{"formula": "Al2In3P4Sb", "sg": "R3m, No. 160", "case": "+1.5% isotropic strain within the (0001) plane", "xc": "r²SCAN+rVV10", "ΔE vs. the undeformed cell [meV atom⁻¹]": 4.914, "mean in-plane stress (negative in compression) [GPa]": 2.066}
{"formula": "B4PAsSb2", "sg": "R3m", "case": "+0.5% uniaxial strain along [11-20]", "xc": "LDA", "ΔE vs. the undeformed cell [meV atom⁻¹]": 0.288, "σ_uniaxial (tensile > 0) [GPa]": 1.266}
{"formula": "GaBNP", "sg": "Pmc21, No. 26", "case": "under uniaxial strain of -1.2% in the [100] direction", "xc": "r²SCAN", "ΔE vs. the undeformed cell [meV atom⁻¹]": 1.746, "σ_uniaxial (tensile > 0) [GPa]": -3.790}
{"formula": "NiAs-type AlAs", "case": "+2.4% equibiaxial strain in (0001), other strain components zero", "xc": "GFN1-xTB (tight binding)", "remark": "doubtful: it relaxed to a cell whose proportions differ from the given one's by over 8%", "ΔE vs. the undeformed cell [meV atom⁻¹]": 10.53, "mean in-plane stress (negative in compression) [GPa]": 3.999}